H2O2 on clean Co(0001), coverage 1.19 per nm², intact
functional: r²SCAN+rVV10
remark: at best metastable, as a reacted form is lower in r2SCAN+rVV10
shortest bond from adsorbate O to surface Co: 2.11 Å
largest change in O-O bond length on adsorption: 0.018 Å
largest change in O-H bond length on adsorption: 0.018 Å